First-principles data

We ran DD-r2SCANH on orthorhombic YNaSSe (space group No. 35) (fixed YAgSSe cell) and found that its theoretical smallest valence-to-conduction band gap at the same k-point is 3.436 eV.

When trigonal RbSrTlCl6 (space group No. 149) is calculated with DFT-HSE06, the theoretical bandgap is 3.83 eV.

When tetragonal ordered Hf0.5Zr0.5TiP (space group No. 107) is calculated with DFT-r2SCAN, the formation energy from the elements is -1.25 eV/atom.

When V4Te7Se (space group P3m1) is calculated with HSEsol, the spin polarization ratio near the Fermi energy is 18.14 % and the maximum local spin moment is 1.802 μB.